First-principles data

compound, symmetry, functional, result
In7Si2, No. 14, r2SCAN meta-GGA, mass per unit volume 6.15 g/cm3; E_coh per atom 2.89 eV per atom; D(E_F) 0.33 per eV per atom
RhTi4N3, P63/mmc, r2SCAN meta-GGA, mass per unit volume 6.42 g/cm3; E_coh per atom 6.42 eV per atom; D(E_F) 0.441 per eV per atom
SbAs3, No. 12, r2SCAN+rVV10, mass per unit volume 5.65 g/cm3; E_coh per atom 2.96 eV per atom; D(E_F) 0.063 per eV per atom
ScMo(BO3)2, No. 15, r2SCAN meta-GGA, mass per unit volume 4.28 g/cm3; energy relative to competing phases 39 meV atom⁻¹; E_coh per atom 6.63 eV per atom